an index that was given by hand gives delafossite CoCuO2 (gap: HSE06, wavelength: 248, period: 100, width: 30, height: 150) (remark: with an index that was given by hand) an index of refraction of the film at 248 nm of 2.79 and a film k at 248 nm of 1.60.
r²SCAN gives Ir2MnSi [I4/mmm] a magnetic moment of 0.00 μB per atom.